With CCSD(T)//ωB97X-D3(BJ), we obtain for dissociative electron capture by gaseous PdOCl to give PdCl⁻ and atomic oxygen (remark: not checked against measurements) a reaction threshold energy from thermochemistry at 0 K of 0.50 eV.

With RPBE//rev-vdW-DF2, we obtain for the reaction MoO2(NH)* → MoO2N* + H* on Mo/N-terminated β-Mo2N(001) (remark: this method puts whole depositions too far uphill) a reaction energy at infinite separation of the adsorbed species of 0.15 eV.

Calculations on the gas-phase dissociation SnMe3(acac) → SnMe3 + acac (acac: acetylacetonato) with PBE0-D3(BJ)//ωB97X-D3(BJ) (remark: not checked against measurements) yield a D_0 of 3.14 eV.

Calculations on an extra Cu atom in amorphous Sc2O3 (charge +1, Fermi level at mid-gap, mean over cells' lowest sites) with DD-PBE0 on r2SCAN geometries (remark: not checked against measurements; a learned potential made the glass) yield a solution energy relative to a free Cu atom of -2.37 eV.

With r2SCAN, we obtain for an O atom (bonded to 1 In and 2 Ga; 2.87 Å from the defect) at an O vacancy holding one H (charge +1; as H on metal; the missing O was bonded to 2 In and 1 Ga; nearest metals Ga at 1.5 Å, In at 2.2 Å, In at 2.7 Å, Ga at 3.5 Å and Ga at 3.6 Å) in amorphous InGaZnO₄ cooled from the melt at 270 K/ps (remark: not checked against measurements; a learned potential made the glass; without the cell's charged background, about 0.2 eV higher per unit of positive charge; with the core hole its sign may differ) an initial-state oxygen 1s core-electron binding energy minus its mean value in the film without defects of 0.09 eV and a change in the atom's initial-state O 1s binding energy on introducing the defect of -0.04 eV.

With r2SCAN+rVV10 on r2SCAN geometries, we obtain for (110) cleavage of purple plague [Fm3̄m] (fluorite phase, cleavage across a 2.12 Å interlayer gap, exposing gold and aluminum on each face) (remark: not checked against measurements) a work of cleavage into two relaxed (1×1) surfaces of 3.01 J/m^2, an unrelaxed work of separation (both surfaces combined) of 3.03 J/m^2 and a critical stress σ_c for rigid cleavage, estimated at the r²SCAN peak-stress opening of 19.5 GPa.

Calculations on the gas-phase reaction Bi(SMe)3 → Bi(SMe)2 + SMe with a collision-limit estimate on ωB97M(2)//PBE0-D3(BJ) (remark: not checked against measurements) yield an upper-bound log10 k(p→∞) at 200 °C, with k in s⁻¹ of -4.8, an upper-bound log10 k(p→∞) at 300 °C, with k in s⁻¹ of -0.6 and an upper-bound log10 k(p→∞) at 400 °C, with k in s⁻¹ of 2.3.

With RPBE//r2SCAN+rVV10, we obtain for the reaction O-Sn(NMe2)3* + H2O → O-Sn(NMe2)2(OH)* + HNMe2 (co-reactant's ligand exchange; following O-H* + Sn(NMe2)4 → O-Sn(NMe2)3* + HNMe2; the grafted Sn is bonded to one O of the surface) on α-cristobalite SiO₂(101) with 4.9 Q3 silanols (single Si-OH) per nm² (1.63 nm² simulation cell) (remark: r2SCAN+rVV10 missed its lab check on barriers; a barrierless path may exist; a lower path may exist) an E_a from the adsorbed state of 0.48 eV, an apparent activation energy (TS relative to the separated reactants) of 0.14 eV, a reverse activation barrier measured from the adsorbed final state of 0.35 eV and an overall barrier height, largest energy difference between any state and a later, higher one, counting desorption of 0.48 eV.

With rev-vdW-DF2, we obtain for B2/NiSi(111) with mixed Ni/Si termination a shortest B-Si distance (adsorbate B, surface Si) of 1.97 Å, a shortest B-Ni distance (adsorbate B, surface Ni) of 2.15 Å and an intra-adsorbate B–B bond length of 1.63 Å.

With harmonic transition-state theory on optB88-vdW//rev-vdW-DF2, we obtain for the reaction Ti(N(CH3)2)2Cl* + AlH(CH3)2Cl* → TiH(N(CH3)2)2Cl* + Al(CH3)2Cl* on Al-terminated γ-TiAl(110) (remark: the same calculation in rev-vdW-DF2 missed its lab check on barriers; a bond is so stretched that an adsorbate may be little more than its pieces; the barrier may be far too high, as the path may not begin at the reactant's lowest pose) a 200 °C forward rate constant per site at unit coverages, log10(k/s⁻¹) of 4.6, a 300 °C forward rate constant per site at unit coverages, log10(k/s⁻¹) of 5.9 and a 400 °C forward rate constant per site at unit coverages, log10(k/s⁻¹) of 6.9.

Calculations on N-doped amorphous In-Ga-O (one N_O, In:Ga = 1:5) (O site, host d(O–Ga) = 1.91, 2.06, 2.07 Å and d(O–In) = 2.33 Å, E_F = E_CBM, μ = ½E(N₂) and ½E(O₂)) with HISS (remark: a learned potential made the glass; not checked against measurements, and a related check on crystals missed; one site in one model) yield a formation energy in charge state +1 of 6.92 eV and a formation energy in charge state -1 of 2.81 eV.

With r2SCAN ΔSCF on r2SCAN+rVV10 geometries, we obtain for an O atom (in C9H9O3Ru; bonded to C) of the adsorbed product of the step Ru(dmbd)(CO)3 → C9H9O3Ru* + H* (Ru(dmbd)(CO)3 dissociates at a C-H bond of one of the diene's methyls; dmbd = 2,3-dimethylbutadiene) on Ru(0001)-p(2×2)-O (θ = 1/4, hcp sites) (areal coverage of 0.99 per square nanometer) (remark: not checked against measurements; the product may have lower forms) an O 1s CLS after adding the surface's pre-adsorption work function (ref. O bonded to C in Ru(dmbd)(CO)₃ gas) of -0.82 eV, an initial-state part of the O 1s shift (relative to O bonded to C in gaseous Ru(dmbd)(CO)3, after adding the adsorbate-free surface's work function) of 1.11 eV and a final-state (screening) part of the O 1s shift (relative to O bonded to C in gaseous Ru(dmbd)(CO)3, after adding the adsorbate-free surface's work function) of -1.93 eV.

With rev-vdW-DF2, we obtain for the elementary step Ir(CH₂CHCH)(CO)₃* + * → Ir(CO)₃* + CH₂CHCH* on Ir(111) a length of the breaking Ir-C bond in the transition state of 2.36 Å, an imaginary frequency of the transition state (magnitude, rigid slab) of 130 1/cm, a Bader charge on the adsorbate in the transition state (net) of -0.38 e and a ZPE correction to E_a,fwd of -0.06 eV.

With optB88-vdW//rev-vdW-DF2, we obtain for the elementary step Ta(NH₃)Br₂(ad) → TaBr₂(ad) + NH₃(ad) on ε-TaN(101̄1) terminated by N atoms (remark: the same calculation in rev-vdW-DF2 missed its lab check) a forward barrier E_a,fwd, referenced to the adsorbed reactant of 0.58 eV.

Calculations on Lu-doped wurtzite Al₀.₆₇Sc₀.₃₃N with Lu on 2.08% of cation sites (no applied stress, one SQS realization with cell contents Al₃₁Sc₁₆LuN₄₈) with r2SCAN+rVV10 yield an average QTAIM atomic charge of Al of 2.49 e, an average QTAIM atomic charge of Sc of 1.88 e, an average QTAIM atomic charge of Lu of 1.90 e and an average QTAIM atomic charge of N of -2.28 e.

With PBEsol, we obtain for random substitution of aluminum by copper in copper dialuminide [I4/mcm] (Al-site fraction 9%, overall site fraction 6.2/100) a density of 4.85 g/cm³ and a relative volume difference from the pristine crystal with the same number of sites (uncertain by 0.5 percentage points or more) of -2.1 %.